First-principles data

1. CoCO3 in R-3c, rhombohedral: rVV10 shear modulus of a randomly oriented polycrystal 54.0 GPa, isotropic Young's modulus 142 GPa, orientation-averaged Poisson's ratio 0.313, C11 240 GPa, C12 114 GPa, C13 81.1 GPa